We ran DFT-r2SCAN on TbNiGe in Pnma and found that its absorption of a small sphere in water (400 to 700 nm) is 15 μm²/μm³ and its absorption of a small sphere in water (700 to 1350 nm) is 7.0 μm²/μm³. When VTbB4 in Pbam is calculated with DFT-r2SCAN, the absorption of a small sphere in water (400 to 700 nm) is 14 μm²/μm³ and the absorption of a small sphere in water (700 to 1350 nm) is 5.0 μm²/μm³. We ran DFT-r2SCAN on YPt2Si2 in Fmmm and found that its absorption of a small sphere in water (400 to 700 nm) is 20 μm²/μm³ and its absorption of a small sphere in water (700 to 1350 nm) is 5.6 μm²/μm³. When full-Heusler SnTiCo2 is calculated with DFT-r2SCAN, the absorption of a small sphere in water (400 to 700 nm) is 8.0 μm²/μm³ and the absorption of a small sphere in water (700 to 1350 nm) is 2.2 μm²/μm³. We ran r²SCAN+rVV10 on AlZnSr3 in Cmcm and found that its absorption of a small sphere in water (400 to 700 nm) is 37 μm²/μm³ and its absorption of a small sphere in water (700 to 1350 nm) is 7.0 μm²/μm³. We ran DFT-r2SCAN on ScGa in Pm-3m and found that its absorption of a small sphere in water (400 to 700 nm) is 13 μm²/μm³ and its absorption of a small sphere in water (700 to 1350 nm) is 3.2 μm²/μm³. We ran DFT-r2SCAN on MgAl2 in I41/amd and found that its absorption of a small sphere in water (400 to 700 nm) is 4.0 μm²/μm³ and its absorption of a small sphere in water (700 to 1350 nm) is 1.4 μm²/μm³. We ran DFT-r2SCAN on TiTaPt2 in P4/mmm and found that its absorption of a small sphere in water (400 to 700 nm) is 14 μm²/μm³ and its absorption of a small sphere in water (700 to 1350 nm) is 4.6 μm²/μm³. When Ga3PtSr3Ge2 in P-62m is calculated with DFT-r2SCAN, the absorption of a small sphere in water (400 to 700 nm) is 17 μm²/μm³ and the absorption of a small sphere in water (700 to 1350 nm) is 3.7 μm²/μm³. We ran DFT-r2SCAN on Au6AgPd5 in Cmmm and found that its absorption of a small sphere in water (400 to 700 nm) is 20 μm²/μm³ and its absorption of a small sphere in water (700 to 1350 nm) is 5.5 μm²/μm³. When AlGaCu2Y in Imm2 is calculated with DFT-r2SCAN, the absorption of a small sphere in water (400 to 700 nm) is 23 μm²/μm³ and the absorption of a small sphere in water (700 to 1350 nm) is 4.8 μm²/μm³. When Zr4NbZn3 in P4/mmm is calculated with DFT-r2SCAN, the absorption of a small sphere in water (400 to 700 nm) is 13 μm²/μm³ and the absorption of a small sphere in water (700 to 1350 nm) is 5.5 μm²/μm³. We ran DFT-r2SCAN on PtIrCa6Sr2 in Fm-3m and found that its absorption of a small sphere in water (400 to 700 nm) is 39 μm²/μm³ and its absorption of a small sphere in water (700 to 1350 nm) is 8.7 μm²/μm³. We ran DFT-r2SCAN on Ni6PdAl in P4/mmm and found that its absorption of a small sphere in water (400 to 700 nm) is 17 μm²/μm³ and its absorption of a small sphere in water (700 to 1350 nm) is 3.8 μm²/μm³. We ran r²SCAN+rVV10 on SnLa4SbS2 in P2/m and found that its absorption of a small sphere in water (400 to 700 nm) is 16 μm²/μm³ and its absorption of a small sphere in water (700 to 1350 nm) is 8.3 μm²/μm³. We ran r²SCAN+rVV10 on Ca9Bi3N2 in P-3m1 and found that its absorption of a small sphere in water (400 to 700 nm) is 8.2 μm²/μm³ and its absorption of a small sphere in water (700 to 1350 nm) is 5.8 μm²/μm³.